LAK on r²SCAN geometries gives an O atom (bonded to 3 In and 1 Zn; 3.87 Å from the defect) at interstitial H (charge -1; as a hydroxyl; nearest metals In at 2.4 Å, In at 2.7 Å, In at 2.7 Å, In at 2.8 Å and Zn at 2.8 Å) in amorphous indium-zinc oxide (2:1 In:Zn) (remark: such values missed their lab check; a learned potential made the glass; the structure isn't a minimum in HSE06; it may ionize in a larger cell; metals trap two of the electrons, and in HSE06 such forms are almost never as stable as charge +1; the sign means little, as η is near 1) a C_Q (e²qQ/h) of ¹⁷O of 0.76 MHz.